Calculated properties

ωB97X-D3(BJ) run on the reactant complex of the gas-phase protolysis InCl3 + CH3CH2OH → In(CH3CH2O)Cl2 + HCl, singlet finished: In-Cl distance (bond that the reaction breaks) = 2.32 Å, In-Cl Mayer bond order (bond that the reaction breaks) = 0.97, H-O distance (bond that the reaction breaks) = 0.97 Å, H-O Mayer bond order (bond that the reaction breaks) = 0.94, In-O distance (bond that the reaction forms) = 2.24 Å, In-O Mayer bond order (bond that the reaction forms) = 0.33
ωB97X-D3(BJ) run on gas-phase reaction InCl3 + H2O2 → In(OOH)Cl2 + HCl finished: In-Cl distance (reacting bond in the first reactant) = 2.28 Å, In-Cl Mayer bond order (reacting bond in the first reactant) = 1.06, Hirshfeld charge on the In in the first reactant = 0.67 e, H-O distance (reacting bond in the second reactant) = 0.97 Å, H-O Mayer bond order (reacting bond in the second reactant) = 0.98